Compound & Space group & Functional & Remark & Energy of mixing from NaIn2I3 and NaIn2Cl3 in the Immm structure [meV/atom] \\
\hline
Cl1 I2 In2 Na1 & C2/c, No. 15 & SCAN & doubtful: it includes the strain energy of another functional's geometry & -20.13 \\